At the r²SCAN level, an isolated Ag atom dissolved in borosilicate glass (B/Si = 4/15) (charge 0, mean over cells' lowest sites) (remark: this method missed its lab check; the glass is a bond-switching model) shows a distance from Ag to its nearest atom of 3.26 Å.